Simulation summary

compound	symmetry	system	functional	remark	result
4H-SiC	P6_3mc, #186	Na replacing Si, 4H, Si(k) site, q = -3, defect concentration 1×10²⁰ cm⁻³, free-carrier scattering neglected	HSE06 (partly with r2SCAN force constants) + T-matrix and Boltzmann transport	the same calculation in r2SCAN missed its lab check on dopants that give free carriers; the defect's scattering is probably a little low; from a small supercell, whose images affect the defect strongly	phonon thermal conductivity normal to the c-axis at 300 K 247 W/m·K; c-axis lattice thermal conductivity κL at 300 K 211 W/m·K
zinc-blende InAs	-	Sn replacing In, defect charge +1, concentration 1e20 cm⁻³, carrier-phonon scattering not included	PBEsol (partly with r2SCAN force constants) + T-matrix and Boltzmann transport	the same calculation in r2SCAN missed its lab check on dopants that give free carriers; the host's gap nearly or wholly closes in this functional	lattice thermal conductivity at 300 K with defect scattering from the mass difference only 20.8 W/m·K